Simulation summary

alpha-tin by rVV10 → empirically estimated Vickers hardness 2.782 GPa, polycrystalline P-wave velocity 3.375 km s⁻¹, isotropic aggregate VS 1.873 km s⁻¹, θD from the mean sound velocity 185.5 K [experimental value: Debye temperature = 210 K (gray); Sn (I41/amd): transverse speed of sound = 1670 m/s (298 K, rolled); Sn (body-centred tetragonal, I41/amd): Knoop hardness = 7 kgf/mm²; Sn (phase not stated): longitudinal speed of sound = 3.32 km/s (bulk (plate) velocity)]
gallium antimonide (GaSb) by DFT (LDA) → empirically estimated Vickers hardness 4.857 GPa, polycrystalline P-wave velocity 4.116 km s⁻¹, isotropic aggregate VS 2.386 km s⁻¹, θD from the mean sound velocity 259.2 K [experimental value: microindentation hardness = 469 kgf/mm² (zinc blende, 20 g load, PMT-3 microhardness tester), longitudinal speed of sound = 4.3 km/s, transverse speed of sound = 2.52 km/s, Debye temperature = 269 K (cubic, 300 K)]